DFT results

Sc2Te3 (Immm), at 300 K
functional: r2SCAN+rVV10
median heat-carrier MFP: 28 nm
median phonon group velocity (heat-carrying modes): 2.0 km/s
median heat-carrier lifetime: 17 ps

tetragonal cesium tetraperoxotantalate (Cs3Ta(O2)4) (I-42m, tetragonal), at 300 K
functional: DFT-r2SCAN
median heat-carrier MFP: 5.6 nm
median phonon group velocity (heat-carrying modes): 1.4 km/s
median heat-carrier lifetime: 4.0 ps

MnPO4 (C2/c), at 600 K
functional: r2SCAN+U
median heat-carrier MFP: 17 nm
median phonon group velocity (heat-carrying modes): 3.8 km/s
median heat-carrier lifetime: 4.1 ps

K2HgO2 (I4/mmm), at 300 K
functional: DFT-r2SCAN
median heat-carrier MFP: 33 nm
median phonon group velocity (heat-carrying modes): 1.6 km/s
median heat-carrier lifetime: 18 ps